First-principles data

Calculations on ScMoN3 (space group Ama2, #40) ((100) in-plane biaxial strain of +3%) with MACE-MPA-0 (machine-learned potential) (remark: without LO-TO splitting) yield a highest zone-center phonon frequency of 779 cm⁻¹. With MACE-MPA-0 (machine-learned potential), we obtain for SrGaTlS4 (space group P4/nbm, #125) (remark: without LO-TO splitting) a highest zone-center phonon frequency of 334 cm⁻¹. With PET-MAD-S 1.6 (machine-learned potential), we obtain for Ca2Ag2SeTeF2 (space group P4mm, #99) (remark: without LO-TO splitting) a highest zone-center phonon frequency of 286 cm⁻¹. Calculations on CsRbOsO4 (space group I-4, #82) with DFT (PBEsol) (remark: without LO-TO splitting) yield a highest zone-center phonon frequency of 883 cm⁻¹. With DFT (PBEsol), we obtain for Ba2ZrPbO6 (space group I4/m) (remark: without LO-TO splitting) a highest zone-center phonon frequency of 719 cm⁻¹. Calculations on WMnAl (space group I4mm) with MACE-MPA-0 (machine-learned potential) (remark: without LO-TO splitting) yield a highest zone-center phonon frequency of 305 cm⁻¹. With PET-OMat-S (machine-learned potential), we obtain for Ga2S2Se (space group Cc, #9) (remark: without LO-TO splitting) a highest zone-center phonon frequency of 379 cm⁻¹. With DFT (PBEsol), we obtain for Y2SiMoO8 (space group I-4, #82) (same cell size and shape as Y2GeMoO8) (remark: without LO-TO splitting) a highest zone-center phonon frequency of 861 cm⁻¹. Calculations on InSbS4 (space group P2/m, #10) (-1.5% [010] uniaxial strain) with optPBE-vdW (remark: without LO-TO splitting) yield a highest zone-center phonon frequency of 327 cm⁻¹. With DFT (r2SCAN), we obtain for ordered In0.2Ga0.8P0.4Sb0.6 (space group I-4m2, #119) (remark: without LO-TO splitting) a highest zone-center phonon frequency of 323 cm⁻¹. Calculations on YMn2O6 (space group P-31m, #162) with DFT (r2SCAN) (remark: without LO-TO splitting) yield a highest zone-center phonon frequency of 701 cm⁻¹. With DFT (r2SCAN), we obtain for HgRhNiIn (space group F-43m, #216) (same cell size and shape as MgRhNiIn) (remark: without LO-TO splitting) a highest zone-center phonon frequency of 204 cm⁻¹. With hybrid DFT (HSE06), we obtain for ordered LiTlS0.5Te1.5 (space group C2, #5) ((001) in-plane biaxial strain of -0.5%) (remark: without LO-TO splitting) a highest zone-center phonon frequency of 368 cm⁻¹. With MACE-MPA-0+D3(BJ) (machine-learned potential), we obtain for Hf2SnS4Se2 (space group P-3m1, #164) (remark: without LO-TO splitting) a highest zone-center phonon frequency of 321 cm⁻¹. With DFT (r2SCAN), we obtain for anti-K2NiF4-type Ca4Bi2O (remark: without LO-TO splitting) a highest zone-center phonon frequency of 316 cm⁻¹. Calculations on Y2ZnGeN4 (space group I-4) with PET-OMAD-S (machine-learned potential) (remark: without LO-TO splitting) yield a highest zone-center phonon frequency of 653 cm⁻¹.